Q: What does r²SCAN give for AlSb (aluminium antimonide) (F-43m, No. 216) (under [110] uniaxial tensile stress)?
A: The separation of the aluminum–antimony neighbours most extended by the load at 0% applied tensile strain is 2.674 Å, the separation of the aluminum–antimony neighbours most extended by the load at 1% applied tensile strain is 2.683 Å, the separation of the aluminum–antimony neighbours most extended by the load at 2.5% applied tensile strain is 2.696 Å, the separation of the aluminum–antimony neighbours most extended by the load at 5% applied tensile strain is 2.720 Å, the separation of the aluminum–antimony neighbours most extended by the load at 7.5% applied tensile strain is 2.745 Å and the separation of the aluminum–antimony neighbours most extended by the load at 10% applied tensile strain is 2.773 Å.